Calculated properties

compound, space group, system, theory, remark, result
KNbO₆Te, "P4₁, No. 76", -, r²SCAN, -, volume 15.2 Å³/atom
C₁₄Sc₃V₁₃, "R32, No. 155", -, r²SCAN, -, energy of formation -0.60 eV/atom
Ni₆O₉W, "R3̄, No. 148", -, r2SCAN+U, -, volume 10.1 Å³/atom
CrO₆Sc₂, "I4̄2m, No. 121", -, r²SCAN, -, net moment 0.00 μB/atom
Ge₂RuS₁₄Sm₆, "P3, No. 143", -, r²SCAN, 4f levels left out, calculated band gap 1.51 eV
B₂Ir₂Ru, "P6₃/mmc, No. 194", (101̄0) facet, r²SCAN, -, surface energy 2.29 J/m2
NaSr4Cu2Si2Cl3, R-3m, -, r2SCAN+rVV10, -, density 3.72 g/cm³; energy above competing phases -45 meV/atom; cohesive energy 3.92 eV/atom; states at Fermi level 0.15 per eV per atom
Ag₂F₄O₂Te, "Pbcn, No. 60", -, r²SCAN, -, volume 15.1 Å³/atom
C₆K₂Te₅Y₄, "P3̄m1, No. 164", -, r2SCAN+rVV10, -, density 4.87 g/cm³; energy above competing phases 110 meV/atom; cohesive energy 5.55 eV/atom; states at Fermi level 0.36 per eV per atom
CuKSSe₂Ti, "Cmcm, No. 63", -, r²SCAN, -, calculated band gap 0.00 eV
CoSiTe, "P2₁/c, No. 14", -, r2SCAN+rVV10, -, bulk modulus 124 GPa
SrCaRh4, P-3m1, -, r²SCAN, -, net moment 0.00 μB/atom
InN₂Zr₂, "R3m, No. 160", -, r²SCAN, -, energy of formation -1.41 eV/atom
FeK₆O₁₂W₂, "C2/m, No. 12", -, r2SCAN+U, -, density 3.80 g/cm³; energy above competing phases 33 meV/atom
Ga₃S₁₁TeY₁₅, "P1, No. 1", (2̄31) facet, r²SCAN, "on the first side of (−231), with the saddle 0.17 eV below the gas", barrier to splitting gaseous NH3 in r2SCAN 0.00 eV
KPb2BiSe2S2, R-3m, -, HSE06 with spin-orbit coupling, -, excess of the least direct gap over the band gap by HSE06 with spin-orbit coupling 0.00 eV; narrowing of HSE06's band gap by spin-orbit coupling 0.55 eV
Ga₂GeNi₂, "P6₃/mmc, No. 194", "(101̄3) facet, without spin polarization", r²SCAN, perhaps lowered by a distortion, surface energy 1.09 J/m2
As₂Mo₂O₁₂Sr, "P2₁/c, No. 14", -, HSE, -, calculated least direct gap 4.43 eV; calculated band gap with spin-orbit coupling 4.33 eV
As₃₂BiCd₁₅CuGe₁₅, "P4̄, No. 81", -, HSEsol, -, energy of formation -0.11 eV/atom
ordered CuIn₀.₅Al₀.₅Se₁.₅S₀.₅, "P1, No. 1", (101̄) facet, r²SCAN, -, surface energy 0.46 J/m2
ordered ErSb₀.₂₅As₀.₇₅, "Pm3̄m, No. 221", -, r2SCAN+rVV10, -, density 8.50 g/cm³; energy above competing phases 52 meV/atom; states at Fermi level 0.08 per eV per atom
ZnMnO3, R-3, -, HSE, -, calculated band gap 3.37 eV
Hf₂KLaO₆, "P2₁/m, No. 11", -, HSE, -, energy of formation -3.20 eV/atom
Na₃S₄Ta, "P4̄2₁c, No. 114", (101) facet, r²SCAN, may be polar, surface energy 0.51 J/m2